Within rev-vdW-DF2, solid Fe(C10H16NO)(C5H5) (C10H16NO has SMILES CC([c-]1ccc(CO)c1)N(C)C) (crystal of discrete molecules, P212121, 4 f.u. per primitive cell) is found to have a mean bond length ⟨d(Fe–C)⟩ of 2.035 Å, a min. intermol. N-H dist. of 1.84 Å, a min. intermol. C-H dist. of 2.60 Å and a min. intermol. O-N dist. of 2.83 Å.